According to HSE06 on r2SCAN geometries, amorphous Si₂N₂O with one added Rh atom (total cell charge 0, mean over cells of the lowest-energy site) (remark: not checked against measurements; a learned potential made the glass; the guest binds to a flaw of the glass in some cells) has a solution energy relative to an isolated Rh atom of -2.84 eV.

At the DFT (r2SCAN) level, an In atom (neighbours O at 2.06, 2.18 and 2.18 Å; nearest metal Ga at 2.97 Å; 3.76 Å from the defect) with the most spin in its sphere at an O vacancy holding one H (charge 0; as H on metal; the missing O was bonded to 1 In, 1 Ga and 1 Zn; nearest metals In at 2.1 Å, Zn at 2.1 Å, Ga at 3.0 Å, Ga at 3.5 Å and Zn at 3.7 Å) in amorphous InGaZnO4 of low density (4.75 g/cm³) (remark: a learned potential made the glass; this form is never the stable one in HSE06) shows a s-channel spin population in the atom's projector augmented-wave sphere of 0.224 electrons, a p-projected spin density integrated over the atomic PAW sphere of 0.105 electrons and a d-orbital spin population in the atom's PAW sphere of -0.003 electrons.

At the r2SCAN with half a core hole level, an O atom (neighbours In at 2.08 Å (which has 5 O), In at 2.09 Å (4 O), In at 2.18 Å (6 O); 2.61 Å from the defect) at an O vacancy (charge 0; the missing O was bonded to 3 In and 1 Zn; nearest metals In at 1.7 Å, Zn at 1.9 Å, In at 2.5 Å, In at 2.6 Å and In at 3.2 Å) in amorphous In-Ga-Zn oxide (In:Ga:Zn = 2:1:3) (1 eV broadening, energy scale calibrated to ZnO's measured peak) (remark: such values missed their lab check; a learned potential made the glass; includes a lasting rearrangement of the glass) shows an oxygen K-edge photoabsorption onset (defined by σ reaching 0.25 Mb) of 530.39 eV, a center of gravity of the O K-edge absorption from 528 to 548 eV of 538.49 eV, an O K-edge NEXAFS peak position (1st of 3) of 533.8 eV, an energy position of oxygen K-edge XANES peak 2 of 3 of 537.3 eV and a photon energy at the 3rd of 3 O K-edge absorption maxima of 539.4 eV.

At the HSE06 on r2SCAN+rVV10 geometries level, wurtzite AlN co-doped with Mg (16.7% of cation sites) and Hf (16.7% of cation sites) ((0001)-oriented film at -2% biaxial strain, single Al₃₂Mg₈Hf₈N₄₈ special quasirandom structure, lowest unconstrained polarization-switching path found for 48 formula units) (remark: not checked against measurements) shows a polarization switching barrier of 64.5 meV per formula unit.

At the ωB97X-D3(BJ) level, the first-order saddle point along the gas-phase oxidative-addition pathway from RhH(PF₃)₃ + NH₃ to RhH₂(NH₂)(PF₃)₃ (singlet-state reaction) shows an imaginary frequency magnitude of 1156 cm^-1 and an overall charge on the first reactant's atoms by Hirshfeld (stockholder) partitioning of 0.14 e.

At the transition-state theory on HSE06-D3(BJ)//r2SCAN+rVV10 level, the etch step (*Si)SiF3 + Br(g) → *Si• + SiBrF3(g) (Br• breaking the last Si-Si back bond; once the site has reacted with 2 F2) on Si(110) capped by a monolayer of F, one on each topmost Si (A = 1.25 nm² per surface cell) (remark: this method missed its lab check on barriers; a lower path may exist; semilocal DFT tends to lower or remove radicals' barriers) shows a log10 k (k in s⁻¹) at 25 °C, starting from the adsorbed state of 0.6 and a log10 k (k in s⁻¹) at 250 °C, starting from the adsorbed state of 5.6.

According to RPBE//r2SCAN+rVV10, the reaction TiCl4 → TiCl3* + Cl* (dissociative adsorption) on unpassivated Pd(111) surface (lateral cell area of 1.05 nm²) (remark: not checked against measurements; its electronic state is in doubt) has an adsorption energy of the reactant before it reacts (negative values mean binding) of 0.32 eV, a reaction energy ΔE, separated reactants → product of 0.09 eV and a product energy referenced to the separated reactants, at the energetically preferred site found of 0.08 eV.

At the r2SCAN on HSE06 geometries level, Ca on Ga's site next to Li on Ga's site in wurtzite GaN [P63mc] (charge -2, spin 1/2, about Cs symmetry, nucleus: N with 2 Ga at 1.90 Å, 1 Li at 2.07 Å and 1 Ca at 2.19 Å, with the most spin) (remark: in a test radical the isotropic part was over 25% off the all-electron value) shows an isotropic part of the nitrogen-14 hyperfine tensor of 51.2 MHz and a ¹⁴N anisotropic hyperfine constant b (A∥ = a + 2b) of 36.3 MHz.

At the DFT (r2SCAN) level, substitutional Cu on the Zn site at a perfect screw dislocation in ZnSe [No. 216] (b = 1/2⟨110⟩, line direction ⟨110⟩, lowest-energy core structure found, one defect per 16.0 Å of line) (remark: this method missed its lab check in Si) shows a defect–dislocation interaction energy at defect charge q = -1, with attraction counted as positive of 0.24 eV and a defect–dislocation interaction energy at defect charge q = 0, with attraction counted as positive of 0.41 eV.

According to DFT (r2SCAN), substitutional Cu (for Si) at the B20-CoSi/WC-TaN (001)/(0001) coincidence interface, TaN Ta-terminated (Γ = 1/1.54 atoms/nm², 8:21 interface supercell, twisted by 0°, TaN lattice strained -0.5% and -1.5%) (remark: not checked against measurements; an idealized interface, with no sites tried inside the TaN; r2SCAN probably overstates its magnetism; the host has moments that may be an artifact; the interface was relaxed in a higher electronic state; the conductor would break within itself first) has an energy to move a solute from a substitutional site in bulk CoSi to the CoSi fracture surface (negative if bound) of -0.31 eV.

According to optB88-vdW//rev-vdW-DF2, Hf(CH3O)(MeCp)(CH3) adsorbed on Hf/N-terminated HfN(100) (remark: the same calculation in rev-vdW-DF2 missed its lab check) has a ΔE_form (ref. Hf(s), CH₄(g), H₂O(g), H₂(g)) of 3.22 eV.

At the HSE06 on r2SCAN geometries level, amorphous HfO₂ with one added Pd atom (averaged over cells with only the lowest-energy site of each counted) (remark: not checked against measurements; a learned potential made the glass) shows a double donor level (+2/+1) above E_v of 2.26 eV and a donor level (+1/0) above E_v of 2.73 eV.

According to PBEsol ΔSCF on r2SCAN+rVV10 geometries, a C atom (in C7H11NZr; bonded to 3 H and N; one of 2 alike) of the adsorbed product of the step O-H* + O-Zr(C5H5)(NMe2)2* → (O)2Zr(C5H5)(NMe2)* + HNMe2 (earlier: ZrCp(NMe2)3 binds at O-H and loses NMe2 as HNMe2) on amorphous SiO₂ with a surface OH density of 4.1 nm⁻² (at a coverage of 0.69/nm²) (remark: not checked against measurements; one small patch, and a learned potential made the glass; the surface is metastable, as it has a lower form; the product may have lower forms) has a ΔBE(C 1s) relative to C bound to 3 H and N in CpZr(NMe2)3 vapor of 0.43 eV.

At the G0W0@ωB97X-D3(BJ)//ωB97X-D3(BJ) level, gaseous Ni(CO)3(PH3) (name: tricarbonyl(phosphine)nickel) (remark: not checked against measurements) shows an ionization energy of occupied level 1, counted from the highest, degenerate levels grouped of 8.0 eV, an ionization energy of occupied level 2, counted from the highest, degenerate levels grouped of 8.0 eV, an ionization energy of occupied level 3, counted from the highest, degenerate levels grouped of 9.0 eV, an ionization energy of occupied level 4, counted from the highest, degenerate levels grouped of 11.8 eV, an ionization energy of occupied level 5, counted from the highest, degenerate levels grouped of 14.3 eV and an ionization energy of occupied level 6, counted from the highest, degenerate levels grouped of 14.6 eV.

At the DFT (r2SCAN) level, a Ga atom (bonded to 4 O; 3.87 Å from the defect) at an O vacancy with one H 3.8 Å away (charge -1; as H on metal; the missing O was bonded to 3 Ga; the metals nearest to the vacant site are Ga at 1.4 Å, In at 2.1 Å, Zn at 2.4 Å, Ga at 3.3 Å and Ga at 3.4 Å) in amorphous InGaZnO_x (In/Ga/Zn molar ratio 1/3/2) (remark: such values missed their lab check; a learned potential made the glass; metals trap two of the electrons, and in HSE06 such forms are almost never as stable as charge +1) shows a ⁷¹Ga quadrupolar coupling constant C_Q of 10.9 MHz and an asymmetry η_Q of the quadrupole coupling tensor of 0.71.

At the HSE06-D3(BJ)//r2SCAN+rVV10 level, the reaction Co(CO)3(NO) → Co(CO)2(NO)* + CO (neutral ligand's displacement) on α-phase Al₂O₃(0001) surface after hydroxylation, with an areal density of bridging OH of 15.3 nm⁻² (lateral cell area of 1.37 nm²) (remark: not checked against measurements; its electronic state is in doubt) shows an adsorption energy of the reactant before it reacts (negative values mean binding) of -0.56 eV, a reaction energy with both reactants and products at infinite separation of 0.27 eV, a reaction energy for the lowest-energy site found, between separated reactants and separated products of 0.20 eV, a ΔE_rxn from the separated reactants to the adsorbed products, prior to desorption of 0.02 eV and a desorption energy of the gas-phase product of 0.25 eV.

According to LDA on rescaled PBEsol geometries, the [011]-oriented step edge on the (100) face of Pt [No. 225] (no reconstruction, monolayer-high, from the (3 1̄ 1) vicinal surface with 4.2 Å wide terraces) (remark: rough, as it depends on the slab's thickness; such dipoles came out smaller than the few measured ones) has a step dipole per period along the edge (positive values lower the work function) of 0.041 D.

At the rev-vdW-DF2 level, CHCHN adsorbed on Al-terminated Ni2Al3(10-11) shows a minimum adsorbate–surface C–Al distance of 2.00 Å, a minimum adsorbate–surface N–Al distance of 1.86 Å, a r_max(C–H), adsorbate-internal bonds of 1.11 Å, a r(C–C) within the adsorbate of 1.39 Å and an intramolecular C–N bond length of the adsorbed species of 1.35 Å.

At the r2SCAN+rVV10 level, SiH3(NiPr2) adsorbed on bare Al(111) (coverage 0.91 per nm², intact) (remark: some Bader basins are ill defined) shows an adsorbate net charge from Bader analysis of -0.09 e.

At the B2GP-PLYP-D3(BJ)//ωB97X-D3(BJ) level, the gas-phase dissociative electron attachment e⁻ + Pt(CO)2(NCMe) → Pt(CO)(NCMe)⁻ (rearranged) + CO (NCMe: acetonitrile) (remark: not checked against measurements) shows a thermochemical reaction threshold ΔE(0 K) of 0.22 eV.

According to DFT (r2SCAN), an O atom (bonded to 1 In, 1 Ga and 2 Zn; 2.71 Å from the defect) at an O vacancy holding one H (charge +1; as H on metal; the missing O was bonded to 2 In and 2 Zn; nearest metals Zn at 2.0 Å, In at 2.1 Å, In at 2.1 Å, Ga at 3.7 Å and Ga at 3.7 Å) in amorphous InGaZnO_x (In/Ga/Zn molar ratio 5/1/6) (remark: not checked against measurements; a learned potential made the glass; includes a lasting rearrangement of the glass; without the cell's charged background, about 0.2 eV higher per unit of positive charge; with the core hole its sign may differ) has an initial-state oxygen 1s core-electron binding energy minus its mean value in the film without defects of 0.24 eV and an O 1s binding energy shift without final-state effects, relative to the same atom in the absence of the defect of -0.25 eV.

According to rev-vdW-DF2, the reaction Al(CH₃)₂Cl* → Al(CH₃)Cl* + CH₃* on Al/Ni-terminated NiAl(110) precovered with 3.2 PF₃ per nm² (lateral cell area: 0.94 nm²) (remark: this method missed its lab check on clean surfaces' barriers) has an apparent activation energy relative to the gas-phase reactant of -0.52 eV and a transition-state energy relative to that on the clean surface, both referenced to the gas phase of 0.37 eV.

According to hybrid DFT (HSE06), an O atom (bonded to 2 Si at 1.62 to 1.64 Å with an angle of 167°; 3.8 Å from the defect's centre; 1.1 Å into the amorphous SiO2 from the interface) at a Si dangling bond (backed by three Si, a model of the Pb1 centre) with added Br (charge 0; at the interface) in a stack of SiO₂-covered Si(001) (remark: one small model of the interface) has a net charge on O from ground-state IAO population analysis of -0.90 e.

According to hybrid DFT (HSE06), Ni substituting for Nb in ferroelectric NbLiO₃ [No. 161] has a d_NN(Ni–O) at q = +2 of 1.78 Å, a Ni displacement from the ideal lattice site, charge state +2 of 0.57 Å, a d_NN(Ni–O) at q = +1 of 1.82 Å, a Ni displacement from the ideal lattice site, charge state +1 of 0.59 Å, a d_NN(Ni–O) at q = -3 of 2.04 Å and a Ni displacement from the ideal lattice site, charge state -3 of 0.11 Å.

At the RPBE//rev-vdW-DF2 level, CH₃OH* dissociation into CH₃* and OH* on O-precovered Ru(101̄5) (8.9 O/nm²) (lateral cell area: 1.35 nm²) (remark: the layer rearranges into a higher form than its reference, and a lower one may exist; the search may have missed a lower arrangement of the layer) shows a reverse barrier referenced to the products adsorbed separately of 1.55 eV.

At the harmonic transition-state theory on optB88-vdW//rev-vdW-DF2 level, the reaction Al(CH3CH(CH2)CH3)3* → Al(CH3CH(CH2)CH3)2* + CH3CH(CH2)CH3* on Al-terminated θ-CuAl2(001) precovered with 1.6 hfac per nm² (1.83 nm² cell, hfac: hexafluoroacetylacetonate) (remark: the same calculation in rev-vdW-DF2 missed its lab check on clean surfaces' barriers; the surface itself rearranges; it may split as it lands; the barrier may be far too high, as the top wasn't joined to the reactant; no saddle, as the path falls straight to the products; may be too fast, as any rise to the separated fragments isn't counted) shows a log10 k_f(200 °C) in s⁻¹ of 4.8, a log10 k_f(300 °C) in s⁻¹ of 5.7 and a log10 k_f(400 °C) in s⁻¹ of 6.4.

At the PBEsol ΔSCF on r2SCAN+rVV10 geometries level, a surface O atom (bonded to 2 Hf, and to Ti of the adsorbate; 0.2 Å above the adsorbate-free surface's top heavy atom) beside reacted TiI4 (split into I3Ti (on Hf and O) and I (on Hf)) on bare (1̄11) surface of monoclinic HfO₂ (at a coverage of 0.76/nm²) (remark: its lab check passed, but had no case like this; other products may be lower) shows an O 1s binding energy (referenced to the vacuum level of the adsorbate-free surface, calibrated to one measured line) of 536.25 eV and an O 1s binding energy shift relative to the substrate peak of 0.60 eV.

According to DFT-PBEsol, Sn transport along the coincidence interface of Cu(111) with Ti(0001) (coincidence lattice with 4:3 surface cells, θ = 30°, ε(Ti) = -0.6%, -0.6%) (remark: the same calculation in r2SCAN missed its lab check; an idealized interface; may depend on the cell's width) has a Q along [1̄01] (formation + migration) of 1.21 eV, a Q along [12̄1] (formation + migration) of 1.21 eV, a minimum activation energy over directions, referenced to bulk diffusion of -0.57 eV and an activation energy in the easiest direction minus the bulk value, plus the segregation energy of -0.84 eV.

According to hybrid DFT (HSE06), an O vacancy near the interface of SiO2 on Si3N4 (model 2) (2-coordinated site (all Si) in amorphous SiO₂, 3.2 Å away from interface 1) (remark: one site in one model) has a spin-only total magnetic moment of the supercell, charge state 0 of 0.00 μ_B and a nearest Si–Si spacing across the vacancy for q = 0 of 2.52 Å.

According to G0W0@ωB97X-D3(BJ)//ωB97X-D3(BJ), gaseous SiFClBr2 (name: dibromochlorofluorosilane) (remark: not checked against measurements) has an ionization energy of occupied level 13, counted from the highest, degenerate levels grouped of 25.0 eV, an ionization energy of occupied level 14, counted from the highest, degenerate levels grouped of 26.5 eV and an ionization energy of occupied level 15, counted from the highest, degenerate levels grouped of 38.1 eV.

At the ωB97M-V//ωB97X-D3(BJ) level, the gas-phase conversion of SnCl₄ to Sn(CH₃CH₂O)Cl₃ via protonolysis by CH₃CH₂OH with release of HCl (remark: this method missed its lab check on activation energies; the saddle lies below the separated products) shows an enthalpy barrier at 298 K with respect to the free reactants on the singlet potential energy surface of 40.5 kJ mol⁻¹.

According to HSE06 on r2SCAN geometries, an In atom (bonded to 5 O; 3.85 Å from the defect) at interstitial H (charge -1; as H on metal; nearest metals Zn at 1.8 Å, In at 1.8 Å, In at 2.7 Å, Zn at 3.3 Å and Zn at 3.3 Å) in amorphous In-Ga-Zn oxide (In:Ga:Zn = 3:2:1) (remark: such values missed their lab check, which had only other elements; a learned potential made the glass; usually not the lowest form at this charge) has a ¹¹⁵In quadrupole coupling C_Q (eQV_zz/h) of 250 MHz.